Computed values

[PET-OMAD-S+D3(BJ) (machine-learned potential)] ordered CuBr0.25Cl0.75 (space group P-43m, #215): volume = 18.6 Å³ per atom